Calculated properties

| formula | space group | system | method | remark | result |
|---|---|---|---|---|---|
| orthorhombic Rb2Mg2Te3 | Pnma | - | r2SCAN+rVV10 | - | E_form -1.1 eV/atom |
| orthorhombic Ti2P | Pnma | - | r²SCAN | - | compression modulus 162 GPa |
| monoclinic Pt4Ag7 | Cm | - | r²SCAN | - | magnetization M 0.0 μB per atom |
| orthorhombic Ca5Al2Bi6 | Pbam | (201) face | r2SCAN+rVV10 | - | work function 4.0 eV |
| trigonal ScVCl6 | P-31c | - | r²SCAN | the magnetic order is undecided | magnetization M 0.0 μB per atom |
| tetragonal Sc4TiN5 | I4/mmm | - | r²SCAN | - | ρ 4.52 g cm⁻³; energy relative to the most stable decomposition products 15 meV atom⁻¹; cohesive energy per atom 6.60 eV/atom; DOS(E_F) 0.15 per eV per atom |
| orthorhombic Ti3PtN | Cmcm | (130) face | r²SCAN | - | work function 4.1 eV |
| monoclinic In2Ga4O9 | C2/m | - | r²SCAN | - | volume 12 Å^3/atom |
| tetragonal Ag2CuTaTe4 | P-42m | - | Boltzmann equation in r2SCAN | - | fraction of the phonon thermal conductivity carried by interband tunneling at room temperature (r2SCAN BTE) 1.49 %; κ_L,max/κ_L,min (r2SCAN, 300 K) 1.38; r2SCAN phonon thermal conductivity κ_ph in the direction of poorest heat conduction at room temperature 2.37 W m-1 K-1; r2SCAN average phonon linewidth-to-frequency ratio at room temperature 2.5 %; average κ_L at room temperature (BTE, r2SCAN) 2.67 W m-1 K-1 |
| tetragonal GaSn2Bi | I-42d | - | Meep, on r2SCAN+rVV10 | - | WGP ER (λ = 193 nm) 7.3 dB; pass-axis transmittance of the wire grid at 193 nm 26 % |
| Li2TaNbO6 | R3 | (01-12) surface | r²SCAN | - | surface energy γ 1.0 J m⁻² |
| monoclinic CsSb5S8 | Cm | - | HSE06 with spin-orbit coupling where it matters, averaged at 300 K, over all directions | - | avg. m_h* at the HSE06 level 1.36 m_e |
| orthorhombic ordered Sc3.5In1.5N | Cmmm | - | Boltzmann equation in the hybrid HSE06 | without scattering by electrons; metallic, and in good metals electrons carry most of the heat; the lattice part leaves out scattering by electrons, so may be too high | max-to-min anisotropy ratio of the phonon thermal conductivity at room temperature from HSE06 BTE calculations 2.10; lattice thermal conductivity along the least conductive direction at room temperature (BTE, HSE06) 4.46 W m-1 K-1; κ_l,avg (HSE06, T = 300 K) 7.6 W m-1 K-1 |
| orthorhombic Sr3Sn2O7 | Cmc21 | (100) face | r²SCAN | - | IP 4.3 eV |
| triclinic ordered CaZr0.5Ti0.5SiO5 | P-1 | - | PBE0 | - | calculated E_gap 5.8 eV |
| monoclinic BiScO4 | P2/c | (11-1) face | r²SCAN | - | surface energy γ 1.2 J m⁻² |